bare Ru(0001) surface versus an amorphous Si<sub>3</sub>N<sub>4</sub> surface with 4.3 NH<sub>2</sub> per nm² and 4.3 NH per nm², initial uptake of bis(ethylcyclopentadienyl)ruthenium after the inhibitor 1,2,4-triazole (100 Pa; a full layer wherever it stays), precursor at 10 Pa
functional: transition-state theory on rev-vdW-DF2//r²SCAN+rVV10 (no better than guessing on published processes)
remark: this method missed its lab check on sticking probabilities; first steps on ideal surfaces, not a film's selectivity; one patch of a glass that a learned potential made; the slab has a lower form; this approach missed its lab check on selectivity; uptake on Ru(0001) is rough; uptake on Si3N4 is rough
orders of magnitude by which uptake on Ru(0001) is faster than on Si<sub>3</sub>N<sub>4</sub> at 150 °C: 17.0
orders of magnitude by which uptake on Ru(0001) is faster than on Si<sub>3</sub>N<sub>4</sub> at 250 °C: 13.8
orders of magnitude by which uptake on Ru(0001) is faster than on Si<sub>3</sub>N<sub>4</sub> at 350 °C: 11.5